First-principles data

Q: What does SCAN give for monoclinic tantalum niobium vanadium oxide Ta2NbVO10 (space group Cm, no. 8)?
A: The directionally averaged hole effective mass (harmonic mean) is 2.809 m_0.

Q: What does PBEsol+SOC give for tetragonal yttrium cobalt arsenide Y2Co5As2 (space group P4/mmm, no. 123)?
A: The near-Fermi-level density of states (DOS, window half-width ≈ 0.2 eV) is 0.765 states/eV per atom, the maximum atom-resolved spin moment is 0.616 μB and the maximum on-site orbital magnetic moment (absolute value) is 0.058 μB.